According to rev-vdW-DF2//r2SCAN+rVV10, the reaction BuSH → SBu* + H* (by S-H scission, opening one of the surface's Si-Si bonds; BuSH = butanethiol) on Si(100)-2×1 fully covered by H–Si–Si–OH dimers with the same orientation along the row (simulation cell cross-section 1.18 nm²) (remark: r2SCAN+rVV10 missed its lab check on barriers) has an E<sub>a</sub> from the adsorbed state of 1.51 eV and an energy of the transition state with respect to the separated reactants of 0.86 eV.

According to r2SCAN+rVV10, the etch step (*O)2Si(OH)2 + HCl(g) → (*O)SiCl(OH)2 + *OH (HCl breaking the Si-O back bond) on amorphous SiO<sub>2</sub> with an OH coverage of 4.1 nm⁻² (initial d(Si–O) = 1.60, 1.63, 1.64, 1.64 Å at one Si site, 1.45 nm² supercell) (remark: this method missed its lab check on barriers; one patch of a glass that a learned potential made; one site of one small amorphous model; the surface is metastable, as it has a lower form) has an intrinsic activation energy (relative to the adsorbed reactant) of 1.43 eV, an E<sub>TS</sub> − E<sub>separated</sub> reactants of 1.09 eV, a reverse barrier of 1.06 eV and an overall barrier (largest rise from any state to a later one) of 1.43 eV.